Simulation summary

Ti6Bi2N (0001) (space group P-3m1), 14.4 Å film by vdW-DF2 → theoretical bandgap energy 0.00 eV